{"compound": "rhodium ditelluride (RhTe2)", "space_group": "Pa-3", "method": "DFT (r2SCAN)", "number of electrons in occupied 4d states per Rh atom": 8.3, "occupied Rh 4d band centre relative to EF [eV]": -3.11, "number of electrons in occupied 5s states per Te atom": 1.8, "occupied Te 5s band centre relative to EF [eV]": -12.34, "number of electrons in occupied 5p states per Te atom": 4.0, "occupied Te 5p band centre relative to EF [eV]": -4.24}
{"compound": "Mg5Ga2Sn2", "space_group": "Cmce", "method": "DFT (r2SCAN)", "number of electrons in occupied 5p states per Sn atom": 3.4, "occupied Sn 5p band centre relative to EF [eV]": -2.40}